compound	symmetry	theory	equilibrium volume V_0 from ML force field relaxation only (no DFT relaxation) [Å³ per atom]	ΔE_f with both energy and relaxation from an ML potential instead of DFT [eV atom⁻¹]	ML-potential decomposition energy (negative if stable, structure relaxed by the potential and not by DFT) [meV atom⁻¹]
CaCuMnO4	Pmc2_1	a learned potential, on a structure that the potential relaxed and DFT didn't	10.16	-1.988	54
Mo4Cr4Tc4Si23	C2	a learned potential, on a structure that the potential relaxed and DFT didn't	12.81	-0.382	49
Ba2La2NiCu5	P2_1/m	a learned potential, on a structure that the potential relaxed and DFT didn't	25.34	-0.099	56
Zr2WRu5B2	P4/mbm	a learned potential, on a structure that the potential relaxed and DFT didn't	13.47	-0.595	-90
ReIr3B2	P6_3/mmc	a learned potential, on a structure that the potential relaxed and DFT didn't	11.70	-0.108	134
In8Ga7MoBrF31	P1	a learned potential, on a structure that the potential relaxed and DFT didn't	15.35	-2.451	63
Ca3MoRe4O20	Cc	a learned potential, on a structure that the potential relaxed and DFT didn't	14.43	-2.159	27
Zr33PtAg3Au8C30	P-3	a learned potential, on a structure that the potential relaxed and DFT didn't	13.87	-0.868	52